Simulation summary

With PET-OMat-S+D3(BJ) (machine-learned potential), we obtain for willemite-II Si3N4 (I-43d) (+3% biaxial strain in the (001) plane) a strain energy E_s of 20.67 meV atom⁻¹ and an average of the two in-plane principal stresses (tension taken as positive) of 11.16 GPa.
With PET-MAD-S 1.6 (machine-learned potential), we obtain for Zr2CN (P4/mmm) (+0.75% uniaxial deformation along [100]) a strain energy E_s of 0.699 meV atom⁻¹ and a σ (uniaxial, tension positive) of 2.452 GPa.
With PBEsol, we obtain for In3BiO6 (R3) (-1% biaxial strain parallel to (11-20)) a strain energy E_s of 1.836 meV atom⁻¹ and an average of the two in-plane principal stresses (tension taken as positive) of -1.955 GPa.
Calculations on MoTiHfN3 (P3m1) (-4.5% biaxial strain parallel to (11-20)) with PET-OMat-S (machine-learned potential) yield a strain energy E_s of 51.51 meV atom⁻¹ and an average of the two in-plane principal stresses (tension taken as positive) of -20.34 GPa.
With LDA, we obtain for ordered Ga0.5Al0.5P (P-4m2) (+1.5% strain along the [001] axis, no transverse cell relaxation) a strain energy E_s of 1.817 meV atom⁻¹ and a σ (uniaxial, tension positive) of 2.018 GPa.
Calculations on pentlandite Co9S8 (-3% uniaxial deformation along [001]) with PET-OMat-S (machine-learned potential) yield a strain energy E_s of 6.032 meV atom⁻¹ and a σ (uniaxial, tension positive) of -4.805 GPa.
With SevenNet-l3i5 (machine-learned potential), we obtain for SnHfO4 (P2/c) (-3.6% biaxial strain parallel to (010)) a strain energy E_s of 20.25 meV atom⁻¹ and an average of the two in-plane principal stresses (tension taken as positive) of -6.412 GPa.
With BLYP, we obtain for Ga3AsSb2 (Imm2) (+0.5% uniaxial deformation along [010]) a strain energy E_s of 0.153 meV atom⁻¹ and a σ (uniaxial, tension positive) of 0.345 GPa.
Calculations on AlGa3In2N6 (Cm) (+3% equibiaxial strain in (001), other strain components zero) with GFN1-xTB (tight binding) yield a strain energy E_s of 15.40 meV atom⁻¹ and an average of the two in-plane principal stresses (tension taken as positive) of 5.414 GPa.
Calculations on InGaZnO4 (R3m) (-1.2% biaxial strain in the (0001) plane) with PBE yield a strain energy E_s of 2.830 meV atom⁻¹ and an average of the two in-plane principal stresses (tension taken as positive) of -3.103 GPa.
Calculations on ScInN2 (C2/m) (+2.25% shear strain between [001] and [010]) with LDA yield a strain energy E_s of 2.186 meV atom⁻¹ and a shear stress of 2.671 GPa.
Calculations on rocksalt ZnO (+1.6% biaxial strain parallel to (001)) with PET-OMat-S (machine-learned potential) yield a strain energy E_s of 2.370 meV atom⁻¹ and an average of the two in-plane principal stresses (tension taken as positive) of 2.266 GPa.
Calculations on ordered Ge1.5Si1.5N4 (Imm2) (+2% biaxial strain parallel to (001)) with PBEsol yield a strain energy E_s of 10.24 meV atom⁻¹ and an average of the two in-plane principal stresses (tension taken as positive) of 8.881 GPa.
Calculations on Ni8Ge5Si3 (Pm) (+4.5% shear strain between [100] and [010]) with SevenNet-0 (machine-learned potential) yield a strain energy E_s of 5.258 meV atom⁻¹ and a shear stress of 2.918 GPa.
With PBE+D3, we obtain for c-BP (-0.5% uniaxial deformation along [111]) a strain energy E_s of 0.364 meV atom⁻¹ and a σ (uniaxial, tension positive) of -1.989 GPa.
With LDA, we obtain for NbZrN2 (I4_1/amd) (+3% biaxial strain parallel to (001)) (remark: doubtful) a strain energy E_s of 41.03 meV atom⁻¹.
Calculations on Al4ZnAg2Pd (Amm2) (+0.8% biaxial strain parallel to (010)) with WC (remark: doubtful) yield a strain energy E_s of 0.962 meV atom⁻¹.
Calculations on PtNiAl2 (P21) (+1.6% biaxial strain in the (010) plane) with MACE-MPA-0 (machine-learned potential) yield a strain energy E_s of 5.952 meV atom⁻¹ and an average of the two in-plane principal stresses (tension taken as positive) of 4.252 GPa.
Calculations on In3GaPAs3 (Pm) (-2.4% biaxial strain in the (100) plane) with PET-MAD-S 1.6+D3(BJ) (machine-learned potential) yield a strain energy E_s of 7.833 meV atom⁻¹ and an average of the two in-plane principal stresses (tension taken as positive) of -2.082 GPa.
Calculations on AlGa2In3N6 (Cm) (+0.5% uniaxial deformation along [001]) with SevenNet-0 (machine-learned potential) yield a strain energy E_s of 0.177 meV atom⁻¹ and a σ (uniaxial, tension positive) of 0.836 GPa.
Calculations on ordered Sn0.5Ge0.5O2 (Cmmm) (+3% uniaxial deformation along [001]) with PBEsol yield a strain energy E_s of 9.325 meV atom⁻¹ and a σ (uniaxial, tension positive) of 9.179 GPa.
Calculations on ZrS2 (P-3m1) (-2.25% biaxial strain parallel to (0001)) with LDA (remark: doubtful: it includes the strain energy of another functional's geometry) yield a strain energy E_s of 0.834 meV atom⁻¹.
With PBEsol+D3(BJ), we obtain for argutite (GeO2) (-2% uniaxial deformation along [100]) a strain energy E_s of 2.014 meV atom⁻¹ and a σ (uniaxial, tension positive) of -3.542 GPa.
Calculations on Cd4TeSSe2 (P3m1) (+1.5% biaxial strain in the (0001) plane) with PET-MAD-S 1.6 (machine-learned potential) yield a strain energy E_s of 3.090 meV atom⁻¹ and an average of the two in-plane principal stresses (tension taken as positive) of 1.101 GPa.